Simulation summary

## Ta3In/a-ZrO2
r²SCAN results
remark: a learned potential made the glass; this method failed a lab check: effective work function on HfO₂
effective work function: 3.95 eV

## Pm-3m VRh3 (111)/R-3m Sr3P2O8 (0001) stack
r2SCAN+rVV10 results
shortest distance across: 2.25 Å
interface dipole: 3.95 eV

## I4/mmm Hf3Te2 (001)/P6_3/mmc Cr2AlC (0001) stack
r2SCAN+rVV10 results
work of separation: 1.90 J/m²
shortest distance across: 2.47 Å
contact potential: -0.632 eV

## Pbcn W2C (101) on top of P-3m1 HfS2 (0001)
r2SCAN+rVV10 with HSE06 band edges results
remark: this method failed a lab check: a barrier's change between two metals on one substrate
electron barrier: 0.370 eV
hole barrier: 1.48 eV

## rock salt barium oxide (space group #225)
r²SCAN results
theoretical least direct gap: 2.38 eV
experiment: smallest direct gap 3.98 eV (NaCl type, single crystal, 2 K, direct gap at X point)

## stack with a mixed oxide of lanthanum (75%) and scandium (25%) between amorphous SiO2 and amorphous HfO2
r²SCAN results
remark: a learned potential made the glass
threshold shift: -0.598 V
added thickness: 2.75 Å
energy per cation from its crystalline oxide: -0.366 eV

## Fm-3m BaO (100)/P4/nmm PrSF (001) interface
r2SCAN+rVV10 with HSE06 band edges results
remark: 4f levels left out
valence offset (film less substrate): 1.45 eV
conduction offset (film less substrate): 2.60 eV

## I4mm Pb2ZrTiO6 (100) [perovskite (110)]/Fd-3m Si (100) interface
r2SCAN+rVV10 with HSE06 band edges results
valence offset (film less substrate): -2.21 eV

## R-3m Sb (0001)/Pmmn Cu3Al (100) stack, fit 2
r2SCAN+rVV10 results
work of separation: 1.14 J/m²
shortest distance across: 2.70 Å
contact potential: -0.414 eV

## Ag (111)/Nb2C (01−12)
r2SCAN+rVV10 results
work of separation: 2.41 J/m²
work of adhesion (at most twice the metal's surface energy): 2.41 J/m²
contact angle: 18.3 degrees
spacing: 2.01 Å

## Fm-3m SrS (100)/F-43m GaAs (110) stack
r2SCAN+rVV10 results
work of separation: 0.340 J/m²
shortest distance across: 2.38 Å
interface dipole: -1.21 eV

## Al0.4375Ga0.5625As/Al0.6875Ga0.3125As0.25P0.75 on GaAs(001)
HSE06 + SOC results
electron barrier from the first layer into the second: -0.461 eV
hole barrier from the first layer into the second: 0.378 eV
theoretical first layer's gap: 1.92 eV
theoretical second layer's gap: 1.83 eV

## P6_3/mmc Mg (0001)/C2/m NbSb2 (10-1) stack
r2SCAN+rVV10 results
work of separation: 1.12 J/m²
shortest distance across: 2.71 Å
contact potential: -0.993 eV

## vertical WTe2/WSSe heterostructure of monolayers
r2SCAN+rVV10 with HSE06 band edges results
remark: this method failed a lab check: barrier for holes
hole barrier from the lower sheet into the upper: -0.507 eV

## vertical SnO/In2Se3-tet heterostructure of monolayers
r2SCAN+rVV10 with HSE06 band edges results
electron barrier from the lower sheet into the upper: 1.81 eV

## Cmcm TiSi2(021) on R-3m TlErS2(0001)
r2SCAN+rVV10 results
remark: this method failed a lab check: work of separation
work of separation: 0.360 J/m²